Simulation summary

rhombohedral Ba<sub>3</sub>Ca<sub>2</sub>O<sub>5</sub> [R-3m, no. 166] was studied in r2SCAN, where its calculated direct band gap equals 2.78 eV.
monoclinic ThTi<sub>6</sub>N<sub>2</sub> [C2/m, no. 12] was studied in r2SCAN, where its calculated electronic band gap equals 0.0 eV.
Within HSE06, Sr4Y4Mn2Fe3Zr3O24 [Cc] is found to have a largest atomic magnetic moment of 4.01 μB, a μ<sub>0M</sub> of 0.00 T and a min(E<sub>non</sub>-FM) − E<sub>FM</sub> of -56 meV per magnetic atom.
Within r2SCAN, triclinic Cu<sub>3</sub>ZrO<sub>5</sub> [P-1, no. 2] is found to have a density of 6.13 g/cm^3, a ΔE vs. competing phases of 54 meV/atom and a cohesive energy per atom of 5.22 eV per atom.